{"formula": "ordered Sn0.5Si0.5O2", "sg": "Pc, No. 7", "case": "(001) biaxial strain, ε = +1%", "xc": "r2SCAN meta-GGA", "conduction-band effective mass [m_0]": 0.61}
{"formula": "PbCd2S2Se", "sg": "P3m1, No. 156", "xc": "DFT (PBE)", "conduction-band effective mass [m_0]": 0.27}